Q: What does HISS + transition-state theory with a kT/h prefactor give for a C DB with three Si nearest neighbours near the interface of SiO₂/4H-SiC, polar faces (0.8 Å into the 4H-SiC from interface 2, the C face, (000-1), of 4H-SiC against SiO2, total charge 0, reaction: C-F → bare C + F in a nearby bond) (remark: one path at one site in one model; the products have a lower arrangement; a lower spin state wasn't relaxed; not checked against measurements)?
A: The lg k_r at 125 °C, k_r in s⁻¹ is 9.6 and the lg k_r at 400 °C, k_r in s⁻¹ is 11.2.